With r2SCAN+rVV10, we obtain for potassium hexabromoselenate(IV) (K2SeBr6) [Fm-3m] a formation energy of -1.01 eV/atom.

With r2SCAN+U, we obtain for SrNi2(PO4)2·2H2O [C2/m] a mean electron effective mass of 28.00 m_e.

Calculations on ScNiSn2 [Cmcm] with DFT (r2SCAN) yield an absorption of a small sphere in water (400 to 700 nm) of 12 μm²/μm³ and an absorption of a small sphere in water (700 to 1350 nm) of 4.7 μm²/μm³.

Calculations on Cs2KPmCl6 [P21/c] with r2SCAN+rVV10 shifted to the HSE06 gap yield a refractive index at long wavelengths of 1.63, an electronic permittivity of 2.66, a refractive index at 589 nm of 1.65, a birefringence at long wavelengths of 0.004, a birefringence at 589 nm of 0.004 and a Abbe number of 44.

With DFT (r2SCAN), we obtain for Ca3Hf2ZrP6 [C2/m] a states at Fermi level with spin-orbit coupling of 0.11 per eV per atom and a cohesive energy with spin-orbit coupling of 5.15 eV/atom.

With DFT (r2SCAN), we obtain for Sr2AlRuO6 [Fm-3m] a field gradient Vzz (Sr) of 0.061 ×10²¹ V/m², a field gradient's asymmetry (Sr) of 0.00, a quadrupole coupling size (Sr) of 0.452 MHz, a highest NQR line (Sr) of 0.075 MHz, a field gradient Vzz (Al) of -0.114 ×10²¹ V/m² and a field gradient's asymmetry (Al) of 0.00.

Calculations on LiCr5S8 [Cm] with DFT (r2SCAN) yield a mean Bader basin volume (Li) of 4.0 Å³, a mean Bader basin volume (Cr) of 9.6 Å³ and a mean Bader basin volume (S) of 24.8 Å³.

With DFT (r2SCAN), we obtain for ScNiRhSi2 [I-4m2] (remark: metallic, and in good metals electrons carry most of the heat) a bulk over shear modulus of 2.16, a longitudinal sound speed of 6.66 km/s, a transverse sound speed of 3.56 km/s, a mean sound speed of 3.98 km/s, a Debye temperature of 485 K and a minimum lattice thermal conductivity of 1.3 W/(m K).

Calculations on Mg3PtIn [C2/m] with DFT (r2SCAN) yield a mean Bader basin volume (Mg) of 7.4 Å³, a mean Bader basin volume (Pt) of 39.5 Å³ and a mean Bader basin volume (In) of 40.4 Å³.

Calculations on SmPtSn [Pnma] with DFT (r2SCAN) yield a mean Bader charge (Sm) of 1.61 e, a mean Bader charge (Pt) of -1.66 e and a mean Bader charge (Sn) of 0.05 e.

With r2SCAN with spin–orbit coupling, we obtain for C17H16ClN3O2 [P-1] a valence spin splitting of 0.00 meV, a valence spin splitting coefficient α of 0.00 eV Å, a conduction spin splitting of 0.00 meV and a conduction spin splitting coefficient α of 0.00 eV Å.

Calculations on Ru-99 Mossbauer data on ScRuCu2 [P4/mmm] with DFT (r2SCAN) yield an isomer shift against Ru metal (Ru) of -0.27 mm/s, a quadrupole coupling (Ru) of -0.34 mm/s, a field gradient Vzz (Ru) of -4.42 ×10²¹ V/m² and a field gradient's asymmetry (Ru) of 0.00.

With DFT (r2SCAN), we obtain for the 121Sb Mössbauer spectrum of EuZnSbF [P4/nmm] an isomer shift against InSb (Sb) of 1.01 mm/s, a quadrupole coupling (Sb) of -0.59 mm/s, a field gradient Vzz (Sb) of 1.36 ×10²¹ V/m² and a field gradient's asymmetry (Sb) of 0.11.

Calculations on Mo2Co5Rh [Amm2] with DFT (r2SCAN) yield a nearest neighbours (Mo–Co) of 2.49 Å, a nearest neighbours (Co–Rh) of 2.50 Å and a nearest neighbours (Co–Co) of 2.51 Å.

Calculations on iodosyl sulfate (SI2O6) [C2/c] with r2SCAN+rVV10 yield a quadrupole coupling size (I) of 3153 MHz and a highest NQR line (I) of 941 MHz.

Calculations on Sr4AgF10 [R-3m] with DFT (r2SCAN) yield a hole mass (in the ab plane) of 3.4 m_e.